Computed values

cubic Laves phase SrPd2 (Fd-3m) | r2SCAN | lowest Γ-point phonon frequency excluding acoustic modes (imaginary reported as negative): 80.53 1/cm
hexagonal Hf3Co3Ge2Si (No. 174) | SevenNet-l3i5 (machine-learned potential) | lowest Γ-point phonon frequency excluding acoustic modes (imaginary reported as negative): 73.58 1/cm
orthorhombic Sn2BiTaO6 (No. 38) | MACE-MPA-0 (machine-learned potential) | lowest Γ-point phonon frequency excluding acoustic modes (imaginary reported as negative): 47.60 1/cm
trigonal Li6CdTl5 (No. 156) | SevenNet-0 (machine-learned potential) | lowest Γ-point phonon frequency excluding acoustic modes (imaginary reported as negative): 18.01 1/cm
GaSb, -4.5% (111) biaxial strain | PBE | lowest Γ-point phonon frequency excluding acoustic modes (imaginary reported as negative): 221.3 1/cm
VOCl (Pmmn), +0.75% biaxial strain in the (001) plane | rVV10 | lowest Γ-point phonon frequency excluding acoustic modes (imaginary reported as negative): -148.5 1/cm
Zr3NbN4 (Cmmm), +1.12% shear strain between [001] and [010] | PET-MAD-S 1.6 (machine-learned potential) | lowest Γ-point phonon frequency excluding acoustic modes (imaginary reported as negative): -74.81 1/cm
trigonal InGaBN3 (No. 156) | PET-OMAD-S (machine-learned potential) | lowest Γ-point phonon frequency excluding acoustic modes (imaginary reported as negative): 79.07 1/cm
YCoGa5 (P4/mmm), at 3 GPa | PBE | lowest Γ-point phonon frequency excluding acoustic modes (imaginary reported as negative): 87.51 1/cm
HfSeTe, freestanding sheet, both in-plane lattice constants changed by +3% | PBEsol | lowest Γ-point phonon frequency excluding acoustic modes (imaginary reported as negative): 85.60 1/cm
orthorhombic CdZn2S3 (No. 44), (100)-plane biaxial strain: +1%, cell clamped out of plane | PBE | lowest Γ-point phonon frequency excluding acoustic modes (imaginary reported as negative): 66.62 1/cm | average high-frequency dielectric constant: 6.085 | long-wavelength index of refraction (isotropic average): 2.467
orthorhombic ZrGeO4 (No. 65), under uniaxial strain of +2% in the [100] direction | PBEsol | lowest Γ-point phonon frequency excluding acoustic modes (imaginary reported as negative): 136.9 1/cm
trigonal ordered Al0.5In0.5CuO2 (No. 164), -2.4% (0001) biaxial strain | PBE+D3(BJ) | lowest Γ-point phonon frequency excluding acoustic modes (imaginary reported as negative): 35.27 1/cm
trigonal SbPbBiO6 (No. 149) | PBE | lowest Γ-point phonon frequency excluding acoustic modes (imaginary reported as negative): 68.65 1/cm
marcasite-type RuSb2, +1.5% (100) biaxial strain | PBE | lowest Γ-point phonon frequency excluding acoustic modes (imaginary reported as negative): 86.25 1/cm
Li2TaNbS6 (R3) | PET-MAD-S 1.6 (machine-learned potential) | lowest Γ-point phonon frequency excluding acoustic modes (imaginary reported as negative): 80.99 1/cm